Computed values

1. B_Si at the a-Ti0.50Si0.50/Si contact (sample 7, plane 1, site 3, neighbours: 4 Ti, 2 Si): r²SCAN (our DFT code, on VASP's structure) segregation energy relative to the bulk -0.19 eV, electron barrier height shift 0.09 eV
2. phosphorus substituted for silicon at site 1 (next to 2 Ge and 2 Si) in atomic plane 4 of wide sample 4 of an amorphous Ti0.50(Si,Ge)0.50 contact on Si0.5Ge0.5: r²SCAN (our DFT code, on VASP's structure) segregation energy relative to the bulk -0.52 eV, electron barrier height shift -0.216 eV